compound, space group, functional, result
AlCrRh4Ga2, P4/mmm, DFT-PBEsol, mean atomic volume 13.3 Å3/atom
C₁₀H₁₂As₂, P-1, HSE06+D3(BJ), calculated E_g^dir 3.638 eV